{"formula": "Sc4InN5", "sg": "No. 71", "xc": "DFT-PBEsol", "lowest ω_opt(Γ) (< 0 if imaginary) [cm⁻¹]": 119.0}
{"formula": "MgAl7", "sg": "No. 166", "xc": "MEAM (force field)", "lowest ω_opt(Γ) (< 0 if imaginary) [cm⁻¹]": 58.59}
{"formula": "CuGa2SiN4", "sg": "No. 187", "xc": "PET-OMAD-S (machine-learned potential)", "lowest ω_opt(Γ) (< 0 if imaginary) [cm⁻¹]": 66.73}
{"formula": "Ta2WMo2", "sg": "C2/m", "xc": "PET-MAD-S 1.6 (machine-learned potential)", "lowest ω_opt(Γ) (< 0 if imaginary) [cm⁻¹]": 105.2}
{"formula": "FeNi2", "sg": "No. 10", "xc": "PET-OMat-S (machine-learned potential)", "lowest ω_opt(Γ) (< 0 if imaginary) [cm⁻¹]": 119.1}
{"formula": "PtPdSi", "sg": "No. 119", "xc": "MACE-MPA-0 (machine-learned potential)", "remark": "doubtful", "lowest ω_opt(Γ) (< 0 if imaginary) [cm⁻¹]": 166.9}
{"formula": "VTaNbC3", "sg": "No. 44", "xc": "PET-MAD-S 1.6 (machine-learned potential)", "lowest ω_opt(Γ) (< 0 if imaginary) [cm⁻¹]": 96.69}
{"formula": "PdNiSi2", "sg": "P21/m", "xc": "DFT-PBEsol", "lowest ω_opt(Γ) (< 0 if imaginary) [cm⁻¹]": 128.6}
{"formula": "MoPb2", "sg": "No. 181", "xc": "MACE-MPA-0 (machine-learned potential)", "lowest ω_opt(Γ) (< 0 if imaginary) [cm⁻¹]": 41.12}
{"formula": "BaCoNiAs2", "sg": "I-4m2", "xc": "SevenNet-l3i5 (machine-learned potential)", "lowest ω_opt(Γ) (< 0 if imaginary) [cm⁻¹]": 32.21}
{"formula": "PtCuSn2", "sg": "No. 164", "xc": "DFT (LDA)", "lowest ω_opt(Γ) (< 0 if imaginary) [cm⁻¹]": 99.48}
{"formula": "TaWMo2", "sg": "No. 225", "xc": "PET-OMAD-S (machine-learned potential)", "lowest ω_opt(Γ) (< 0 if imaginary) [cm⁻¹]": 161.0}
{"formula": "Na2LiCo3O6", "sg": "No. 12", "xc": "PET-OMAD-S (machine-learned potential)", "lowest ω_opt(Γ) (< 0 if imaginary) [cm⁻¹]": 150.5}
{"formula": "TiPtSi2", "sg": "No. 31", "xc": "PET-OMAD-S (machine-learned potential)", "lowest ω_opt(Γ) (< 0 if imaginary) [cm⁻¹]": 99.04}
{"formula": "CaMgTe2", "sg": "P3m1", "xc": "DFT-PBEsol", "lowest ω_opt(Γ) (< 0 if imaginary) [cm⁻¹]": 27.03, "orientationally averaged electronic relative permittivity εr,∞": 5.006, "n∞ (orientational average)": 2.237, "birefringence (ne − no)": -0.009}
{"formula": "MnCoSeTe", "sg": "No. 156", "xc": "MACE-MPA-0 (machine-learned potential)", "lowest ω_opt(Γ) (< 0 if imaginary) [cm⁻¹]": 103.3}
{"formula": "SnGe4STe4", "sg": "R3m", "xc": "PET-OMat-S (machine-learned potential)", "lowest ω_opt(Γ) (< 0 if imaginary) [cm⁻¹]": 31.27}
{"formula": "VCoSi", "sg": "No. 216", "xc": "DFT-PBE", "lowest ω_opt(Γ) (< 0 if imaginary) [cm⁻¹]": 295.0}
{"formula": "HfTiSi4", "sg": "No. 38", "xc": "PET-OMat-S (machine-learned potential)", "lowest ω_opt(Γ) (< 0 if imaginary) [cm⁻¹]": 141.8}
{"formula": "TiMoAlC", "sg": "P-3m1", "xc": "DFT-PBEsol", "lowest ω_opt(Γ) (< 0 if imaginary) [cm⁻¹]": 94.73}
{"formula": "CoNi2Cu", "sg": "Pmm2", "xc": "DFT-PBEsol", "lowest ω_opt(Γ) (< 0 if imaginary) [cm⁻¹]": 137.1}
{"formula": "Ta2S5", "sg": "No. 59", "xc": "DFT-PBEsol", "lowest ω_opt(Γ) (< 0 if imaginary) [cm⁻¹]": 21.47}
{"formula": "Cd3SSeTe", "sg": "No. 8", "xc": "DFT-PBE", "lowest ω_opt(Γ) (< 0 if imaginary) [cm⁻¹]": 37.25}
{"formula": "Ga2AlPAs2", "sg": "No. 119", "xc": "DFT-PBEsol", "lowest ω_opt(Γ) (< 0 if imaginary) [cm⁻¹]": 79.38}
{"formula": "NaScHgCd", "sg": "No. 99", "xc": "PET-OMat-S (machine-learned potential)", "lowest ω_opt(Γ) (< 0 if imaginary) [cm⁻¹]": 65.76}
{"formula": "SnZnSe2", "sg": "No. 160", "xc": "PET-OMat-S+D3(BJ) (machine-learned potential)", "lowest ω_opt(Γ) (< 0 if imaginary) [cm⁻¹]": 37.21}
{"formula": "Mg4ZnO5", "sg": "No. 12", "xc": "MACE-MPA-0 (machine-learned potential)", "lowest ω_opt(Γ) (< 0 if imaginary) [cm⁻¹]": 136.0}
{"formula": "In6Se5S", "sg": "No. 8", "xc": "SevenNet-l3i5+D3(BJ) (machine-learned potential)", "lowest ω_opt(Γ) (< 0 if imaginary) [cm⁻¹]": 31.19}
{"formula": "HgZn2Te3", "sg": "No. 156", "xc": "DFT-PBEsol", "lowest ω_opt(Γ) (< 0 if imaginary) [cm⁻¹]": 23.85}
{"formula": "TlGaSSe", "sg": "No. 156", "xc": "SevenNet-0+D3(BJ) (machine-learned potential)", "lowest ω_opt(Γ) (< 0 if imaginary) [cm⁻¹]": 15.65}
{"formula": "IrPtSi2", "sg": "P21/m", "xc": "SevenNet-l3i5 (machine-learned potential)", "lowest ω_opt(Γ) (< 0 if imaginary) [cm⁻¹]": 22.23}
{"formula": "In5As2Sb3", "sg": "No. 119", "xc": "PET-OMAD-S (machine-learned potential)", "lowest ω_opt(Γ) (< 0 if imaginary) [cm⁻¹]": 35.78}